First-principles data

An ordered monolayer of the amine C10H6F17N (R-NH2 → RNH2*, R = 1H,1H,2H,2H-perfluorodecyl) on clean monoclinic HfO2(001) (packing density 1.9 molecules/nm², 1 per supercell) was studied in BEEF-vdW on rev-vdW-DF2 geometries (remark: not checked against measurements), where its reaction energy per molecule (from the uncoated surface and the gas, negative if favourable) equals -1.94 eV.
S on Si's site next to a vacancy of Si in diamond cubic Si [Fd-3m] (charge +1, spin 1/2, about Cs symmetry, nucleus: Si with 4 Si at 2.35 to 2.36 Å, 3.81 Å from the atom with the most spin) was studied in HSE06 hybrid DFT (remark: the isotropic part lacks core polarization), where its isotropic ²⁹Si hyperfine coupling a equals -25.7 MHz and its axial ²⁹Si hyperfine coupling b (A∥ = a + 2b) equals -4.77 MHz.